Simulation summary

r²SCAN+rVV10, against HSE06's band edges predicts that Y-site Ca in pyrochlore Pt2Y2O7 has an acceptor transition level of the dopant relative to the valence-band maximum of 0.47 eV and a depth of the defect's deepest level from the nearer band edge of 0.47 eV.

r²SCAN+rVV10, against HSE06's band edges gives Mg on Al's site in BeAl6As4Se4 (F-43m) an acceptor transition level of the dopant relative to the valence-band maximum of 0.51 eV and a depth of the defect's deepest level from the nearer band edge of 0.51 eV.

r²SCAN, against HSE06's band edges predicts that Se-site As in Be3ZnSe4 (I-42m) has an acceptor transition level of the dopant relative to the valence-band maximum of 1.19 eV and a depth of the defect's deepest level from the nearer band edge of 1.19 eV.

r²SCAN, against HSE06's band edges gives Al-site Be in AlInS3 (P6_1) an acceptor transition level of the dopant relative to the valence-band maximum of 1.06 eV.

r²SCAN+rVV10, against HSE06's band edges predicts that S-site P in CdYKSeS2 (R3m) has an acceptor transition level of the dopant relative to the valence-band maximum of 0.78 eV and a depth of the defect's deepest level from the nearer band edge of 0.78 eV.

r²SCAN+rVV10, against HSE06's band edges gives Cl-site S in SnPbKRbBr2Cl4 (P2_1/m) an acceptor transition level of the dopant relative to the valence-band maximum of 1.46 eV.

r²SCAN+rVV10, against HSE06's band edges gives Cl-site S in SnPbK2I2Cl4 (P2_1/c) an acceptor transition level of the dopant relative to the valence-band maximum of 0.42 eV and a depth of the defect's deepest level from the nearer band edge of 0.42 eV.

r²SCAN, against HSE06's band edges gives Se-site As in SnSr3Se4 (I-43m) an acceptor transition level of the dopant relative to the valence-band maximum of 0.55 eV and a depth of the defect's deepest level from the nearer band edge of 0.55 eV.

a hydrogen-like model (on r²SCAN's band mass) predicts that Ti-site Sc in Ti3AlNdPb3O12 (R3c) (remark: a hydrogen-like estimate; 4f levels left out) has an acceptor transition level of the dopant relative to the valence-band maximum of 0.00 eV and a depth of the defect's deepest level from the nearer band edge of 0.00 eV.

r²SCAN+rVV10, against HSE06's band edges predicts that Mg-site Li in NiAs-type magnesium selenide has an acceptor transition level of the dopant relative to the valence-band maximum of 0.11 eV and a depth of the defect's deepest level from the nearer band edge of 0.11 eV.

r²SCAN+rVV10, against HSE06's band edges predicts that Be on Al's site in ZnAl4As2Se4 (C222) has an acceptor transition level of the dopant relative to the valence-band maximum of 0.55 eV and a depth of the defect's deepest level from the nearer band edge of 0.55 eV.

r²SCAN, against HSE06's band edges predicts that O-site N in Sr3SbBO3 (P6_3/mmc) has an acceptor transition level of the dopant relative to the valence-band maximum of 0.87 eV and a depth of the defect's deepest level from the nearer band edge of 0.87 eV.